rVV10 predicts that C2CuN2Se2 (C2/m, monoclinic) has a ΔHf of 0.4 eV/atom.

SevenNet-0 (machine-learned potential) gives AlGaBAs3 (Cm, monoclinic) a ΔHf of -0.2 eV/atom.

SCAN+rVV10 gives HfPbNa2Se4 (P2/m, monoclinic) a ΔHf of -1.2 eV/atom.

r²SCAN predicts that Ni3Au3Ga2 (Pmmm) has a ΔHf of -0.1 eV/atom.

r²SCAN gives Tl2SiS3 (C2/m, monoclinic) a ΔHf of -0.7 eV/atom.

r²SCAN predicts that ZrTiSi (P-62m) has a ΔHf of -0.9 eV/atom.

r2SCAN+D3(BJ) predicts that tungsten sulfoselenide (WSeS) (Imm2, orthorhombic) has a ΔHf of -0.8 eV/atom.

GGA-PBEsol predicts that CoTiSi (F-43m, cubic) has a ΔHf of -0.6 eV/atom.

optB88-vdW gives In8P7Sb (P-4m2, tetragonal) (remark: doubtful: it includes the strain energy of another functional's geometry) a ΔHf of -0.2 eV/atom.

r²SCAN gives CrHfCN (P3m1, trigonal) (remark: not the ground state; doubtful) a ΔHf of -0.5 eV/atom.

GGA-PBEsol predicts that AlCr4N3 (P6_3/mmc, hexagonal) has a ΔHf of -0.5 eV/atom.

GGA-PBEsol gives UIrSn2 (Immm) a ΔHf of -0.1 eV/atom.

HSE gives IrRu3Zr2Si2Ge (Amm2, orthorhombic) a ΔHf of -0.9 eV/atom.

HSE predicts that CdSn2Se3 (I4/mmm) (remark: doubtful: it includes the strain energy of another functional's geometry) has a ΔHf of -0.5 eV/atom.

r²SCAN gives Zn4CdMgO6 (P3, trigonal) a ΔHf of -1.8 eV/atom.

rVV10 predicts that ErSeBr (Pmmn, orthorhombic) (remark: not the ground state; doubtful) has a ΔHf of -2.0 eV/atom.

GGA-PBEsol gives CsNaO2 (C2/c) a ΔHf of -1.0 eV/atom.

MS-PBEl predicts that MoScBa2O6 (Fm-3m, cubic) has a ΔHf of -2.8 eV/atom.

vdW-DF2 predicts that Hg6Ca2S5Se3 (P3m1, trigonal) has a ΔHf of -0.5 eV/atom.

PET-OMat-S (machine-learned potential) gives Zn2Hg2MgTe5 (C222, orthorhombic) a ΔHf of -0.4 eV/atom.

PET-OMat-S (machine-learned potential) gives In3AlMo2Sc (Cmmm, orthorhombic) (Cmmm-type order, 25% pairs of dissimilar atoms) a ΔHf of 0.0 eV/atom.

SevenNet-0 (machine-learned potential) gives Ni7PtPdFe3 (Pmmm, orthorhombic) a ΔHf of 0.0 eV/atom.

LDA predicts that TaTiCo6 (I4mm) (remark: doubtful: it includes the strain energy of another functional's geometry) has a ΔHf of -0.2 eV/atom.

GGA-PBEsol predicts that MgNa2SiS4 (I-42m, tetragonal) has a ΔHf of -1.1 eV/atom.